Calculated properties

ZnSe, +2% (001) biaxial strain, out-of-plane dimension fixed; DFT (PBEsol); mean distance to the closest neighbouring atom 2.474 Å; shortest bond length from Zn to its first coordination sphere 2.474 Å; distance from Zn to its farthest first-shell neighbor 2.474 Å
YInN$_2$ [No. 156]; DFT (PBE) (remark: without LO-TO splitting); top zone-centre optical mode 515 cm^-1